Calculated properties

tetragonal AgAlS2 (101) on top of tetragonal CuInS2 (101), lattice match 2 was studied in r²SCAN+rVV10, where its ideal work of separation equals 0.61 J m⁻², its smallest atom-to-atom distance between the two slabs equals 2.26 Å and its interface dipole equals 0.19 eV.